| Formula | System | Theory | Remark | Highest zone-center phonon [cm-1] |
|---|---|---|---|---|
| cubic antiperovskite Ca3SnO | -4.5% uniaxial strain parallel to [111] | CHGNet 0.3.0 (machine-learned potential) | without LO-TO splitting | 178 |